DFT results

In8Bi7P [Imm2]
functional: BLYP
remark: doubtful: it includes the strain energy of another functional's geometry
mixing energy relative to InBi and InP in the P42/mnm structure: 27.55 meV/atom